Computed values

With r²SCAN on HSE06 geometries, we obtain for the complex formed by a Ba substitutional on Hf and a W substitutional on Hf in monoclinic hafnium dioxide (space group P21/c) (charge +1, spin 1/2, about C1 symmetry, nucleus: W with 7 O at 1.79 to 2.25 Å, part of the defect, 4.68 Å from the atom with the most spin) (remark: a lower, rearranged state exists) a spin density integrated over the atom's Voronoi cell of 0.000 electrons.
With r²SCAN on HSE06 geometries, we obtain for the complex formed by a Be substitutional on Si and a Ga substitutional on Si in 4H-carborundum (4H polytype, charge 0, spin 1/2, on the hexagonal site of Si and the hexagonal site of Si, about C1 symmetry, nucleus: Si with 4 C at 1.85 to 1.91 Å, 1.87 Å from the atom with the most spin) (remark: not fully relaxed; probably depends on the cell's size) a spin density integrated over the atom's Voronoi cell of 0.002 electrons.